At the level of a mean-field microkinetic model on r²SCAN+rVV10//rev-vdW-DF2 (worse than guessing on published processes), three-step thermal Pt ALD (Pt(acac)2 → O₂ → CH₃OH) on Pt(111) (doses: 10 Pa for 2 s then 100 Pa for 10 s then 100 Pa for 10 s, with 5 s purges, acac: acetylacetonate) (remark: this model missed its lab check; depends on steps whose barriers are unknown; the model has no sink for the precursor's carbon, so any that stays limits growth) shows a minimum temperature of the ALD window, scanned from 50 to 400 °C of 325 °C.